First-principles data

Within r²SCAN, tetragonal copper dialuminide (I4/mcm) (C16 crystal, stretched in the [110] direction, cell otherwise free to relax) (remark: the structure may change to another form before the highest stress; past the first instability in r2SCAN) is found to have a dilatation at 27.5% applied strain in tension of 12.6 %. the reaction SiClN(C(CH3)(NCH(CH3)2))(CH(CH3)2)* → SiN(C(CH3)(NCH(CH3)2))(CH(CH3)2)* + Cl* on Ni/Si-terminated NiSi(010) (axes b < a < c) was studied in optB88-vdW//rev-vdW-DF2 (remark: not checked against measurements; the surface itself rearranges), where its energy of reaction with all species adsorbed separately equals -0.35 eV. gaseous Nb(OEt) (name: ethoxoniobium) was studied in binary-encounter-Bethe (BEB) theory on G0W0 levels//ωB97X-D3(BJ) (remark: not checked against measurements), where its peak electron-impact TICS equals 15.1 Å² and its electron energy at the ionization cross section maximum equals 67 eV. SiF4 on GaN(0001) where each top Ga atom carries either OH (three in four) or H2O (one in four) (non-dissociative adsorption, θ = 0.95 nm⁻²) was studied in r²SCAN+rVV10 (remark: the slab has an unscreened polarization field; the surface is metastable, as it has a lower form; a bond of the surface opens), where its shortest bond length between an Si atom of the adsorbate and an O atom of the surface equals 1.61 Å, its shortest O-H···F hydrogen bond length, from surface H to acceptor F equals 1.55 Å and its largest Δr(Si–F) upon adsorption equals 0.220 Å. an isolated Ag adatom on Rh(111) under 3% biaxial tensile strain was studied in GGA-PBEsol, where its shortest distance to an Rh atom at the most stable adsorption site equals 2.68 Å, its vertical distance above the outermost atom of the clean surface, at the minimum-energy site equals 2.13 Å, its Bader charge at the preferred adsorption site equals 0.10 e, its absolute Hirshfeld spin moment of the adatom at its most stable site equals 0.00 Bohr magnetons and its energy in the hcp hollow less that in the fcc hollow equals 0.029 eV. Within HSE, the F–vacancy complex (FO–VO) in rutile germanium dioxide (P4_2/mnm) (charge 0, spin 1/2, about C2v symmetry, nucleus: O with 3 Ge at 1.87 to 1.92 Å, 3.48 Å from the atom with the most spin, mean of 4 alike) is found to have a ¹⁷O A-tensor eigenvalue of smallest magnitude of -2.17 MHz, a ¹⁷O HFC principal value Aii (second largest in magnitude) of -2.30 MHz, a ¹⁷O A-tensor eigenvalue of largest magnitude of -2.90 MHz and an A_iso^core(¹⁷O) of -0.03 MHz. Within HSE06 on r²SCAN geometries, a Ga atom (bonded to 5 O; to 4 O without the defect; 2.63 Å from the defect) at interstitial H (charge +1; as a hydroxyl; nearest metals Ga at 2.4 Å, Zn at 2.6 Å, Ga at 2.6 Å, Zn at 3.1 Å and Ga at 3.1 Å) in amorphous Ga-Zn oxide (Ga:Zn = 5:1) (remark: such values missed their lab check; a learned potential made the glass; includes a lasting rearrangement of the glass) is found to have a ⁷¹Ga C_Q of 12.1 MHz. SiH2I2* → SiHI2* + H* on tetragonal MoSi2(112), Si-terminated, 1.8 C6H6 nm⁻² precoverage (lateral cell area: 1.65 nm²) was studied in harmonic transition-state theory on rev-vdW-DF2 (remark: this method missed its lab check on clean surfaces' barriers), where its log10 kf(200 °C) in s⁻¹ equals 9.4, its log10 kf(300 °C) in s⁻¹ equals 9.9, its log10 kf(400 °C) in s⁻¹ equals 10.2 and its log10 of the reactive sticking probability at 300 °C, assuming no blocking by the layer equals -1.1.